At the optPBE-vdW level, a (001)-oriented surface of Sr3Au2Ge2 in C2/m (21.7 Å film) (remark: doubtful: it includes the strain energy of another functional's geometry) shows a γ_surf of 0.83 J/m^2.

According to PBEsol, the (110) surface of VNiGe in Pnma (4.6 Å film) has a γ_surf of 1.92 J/m^2.

According to optPBE-vdW, a (100)-oriented surface of WCr5 in C2/m (8.6 Å film) (remark: doubtful: it includes the strain energy of another functional's geometry) has a γ_surf of 3.45 J/m^2.

According to SevenNet-l3i5 (machine-learned potential), a (100)-oriented surface of MgLa2Y in I-4m2 (12.3 Å film) has a γ_surf of 0.42 J/m^2.